DFT results

Task: estimate the transition-state theory on rev-vdW-DF2//r²SCAN+rVV10 result for the reaction Hf(OtBu)4 → C16H35HfO4* + H* (by C-H scission; Hf(OtBu)4 = tetrakis(tert-butoxo)hafnium) at a full inhibitor layer of ethanol (bound by EtOH → C2H5O* + ½ H2; 4.7 per nm²) on clean Cu(111) surface (1.48 nm² surface unit cell, gas-phase pressure of 10 Pa) (remark: not checked against measurements; an unconfirmed saddle; assumes that the H is carried off; the inhibitors move aside, over an unknown barrier; with estimated vibrations).
Answer: log10 of the net rate per site in s⁻¹ at 150 °C, ignoring competing reactions -17.3, log10 of the net rate per site in s⁻¹ at 250 °C, ignoring competing reactions -15.1 and log10 of the net rate per site in s⁻¹ at 350 °C, ignoring competing reactions -13.5

Q: What does transition-state theory on optB88-vdW//r²SCAN+rVV10 give for the reaction MeSO3H → O3SMe* + H* (by O-H scission, opening one of the surface's Si-O bonds; MeSO3H = methanesulfonic acid) on methylated amorphous SiO2 (a model of SiOCH), with 2.8 Si-CH3 and 1.4 OH per nm² (1.45 nm² cell, gas at 10 Pa) (remark: r2SCAN+rVV10 missed its lab check on sticking probabilities; one patch of a glass that a learned potential made; the product can fall back, so it assumes a further step that takes 1 s; the slab may have a lower form; with estimated vibrations)?
A: The log10 of the net rate per site in s⁻¹ at 150 °C, ignoring competing reactions is -18.7, the log10 of the net rate per site in s⁻¹ at 250 °C, ignoring competing reactions is -17.9, the log10 of the net rate per site in s⁻¹ at 350 °C, ignoring competing reactions is -17.3 and the log10 of the net rate per site in s⁻¹ at 450 °C, ignoring competing reactions is -16.9.

Task: estimate the transition-state theory on rev-vdW-DF2//r²SCAN+rVV10 result for the reaction Ru(cymene)(chd) → Ru(cymene)* + chd* (Ru(cymene)(chd) = (1,3-cyclohexadiene)(p-cymene)ruthenium) at a full inhibitor layer of aniline (bound by aniline → C6H6N* + ½ H2; 1.9 per nm²) on clean Ru(0001) surface (1.57 nm² surface unit cell, gas-phase pressure of 10 Pa) (remark: not checked against measurements; a spectator ligand has slipped on or left its metal; from a constrained structure, not a true saddle; its electronic state is in doubt; the product can fall back, so it assumes a further step that takes 1 s; with estimated vibrations).
Answer: log10 of the net rate per site in s⁻¹ at 150 °C, ignoring competing reactions -19.3, log10 of the net rate per site in s⁻¹ at 250 °C, ignoring competing reactions -18.5 and log10 of the net rate per site in s⁻¹ at 350 °C, ignoring competing reactions -18.0

Q: What does transition-state theory on HSE06-D3(BJ)//r²SCAN+rVV10 give for the reaction N-H* + MoCl5 → N-MoCl4* + HCl at a full inhibitor layer of CF3COOH (bound by CF3COOH + NH2* → C2O2F3* + NH3; 3.4 per nm²), less one molecule per cell, on a-Si3N4 surface bearing 4.3 NH2 groups and 4.3 NH groups per nm² (1.16 nm² surface unit cell, gas-phase pressure of 10 Pa) (remark: not checked against measurements; its edge-sharing tetrahedra may be unusually reactive; one patch of a glass that a learned potential made; the slab has a lower form; with estimated vibrations)?
A: The log10 of the net rate per site in s⁻¹ at 250 °C, ignoring competing reactions is -2.7, the log10 of the net rate per site in s⁻¹ at 400 °C, ignoring competing reactions is -2.4 and the log10 of the net rate per site in s⁻¹ at 550 °C, ignoring competing reactions is -2.1.

Q: What does transition-state theory on r²SCAN+rVV10 give for the reaction [C5H7O2]* + WCl5 → Cl* + [C5H7O2]WCl4* at a full inhibitor layer of acetylacetone (enol) (bound by Hacac + OH* → C5H7O2* + H2O; 3.6 per nm²), less one molecule per cell, on a-Al2O3 with a surface OH coverage of 7.2 per nm² (1.11 nm² surface unit cell, gas-phase pressure of 10 Pa) (remark: not checked against measurements; a surface atom is drawn up, over an unknown barrier; from a constrained structure, not a true saddle; includes a rearrangement of the surface; one patch of a glass that a learned potential made; the product can fall back, so it assumes a further step that takes 1 s; the slab has a lower form; with estimated vibrations)?
A: The log10 of the net rate per site in s⁻¹ at 250 °C, ignoring competing reactions is -2.3, the log10 of the net rate per site in s⁻¹ at 400 °C, ignoring competing reactions is -5.0 and the log10 of the net rate per site in s⁻¹ at 550 °C, ignoring competing reactions is -6.6.

Task: estimate the transition-state theory on rev-vdW-DF2//r²SCAN+rVV10 result for the reaction [C5H7O2]* + Mo(PhEt)2 → [C5H7O2]Mo(PhEt)* + PhEt (Mo(PhEt)2 = bis(ethylbenzene)molybdenum) at a full inhibitor layer of acetylacetone (enol) (bound by Hacac → C5H7O2* + ½ H2; 2.7 per nm²) on clean W(110) surface (1.48 nm² surface unit cell, gas-phase pressure of 10 Pa) (remark: not checked against measurements; from a constrained structure, not a true saddle; the constraint may raise the top; with estimated vibrations).
Answer: log10 of the net rate per site in s⁻¹ at 150 °C, ignoring competing reactions -36.6, log10 of the net rate per site in s⁻¹ at 250 °C, ignoring competing reactions -30.2 and log10 of the net rate per site in s⁻¹ at 350 °C, ignoring competing reactions -25.8

Q: What does transition-state theory on r²SCAN+rVV10 give for the reaction [C6H6N]* + HfCl4 → Cl* + [C6H6N]HfCl3 at a full inhibitor layer of aniline (bound by aniline + OH* → C6H6N* + H2O; 4.2 per nm²) on a-HfO2 with a surface OH coverage of 6.7 per nm² (1.19 nm² surface unit cell, gas-phase pressure of 10 Pa) (remark: not checked against measurements; from a constrained structure, not a true saddle; one patch of a glass that a learned potential made; with estimated vibrations)?
A: The log10 of the net rate per site in s⁻¹ at 150 °C, ignoring competing reactions is -8.8, the log10 of the net rate per site in s⁻¹ at 250 °C, ignoring competing reactions is -7.5 and the log10 of the net rate per site in s⁻¹ at 350 °C, ignoring competing reactions is -6.6.